According to PBEsol, an SnS-type monolayer of SiGeSe2 (Si and Se above, Ge and Se below) (relaxed from a polar start) (remark: not checked against measurements; another form is lower than the polar one) has a mean effective charge of a metal cation over its polar off-centre shift of 5.9 e.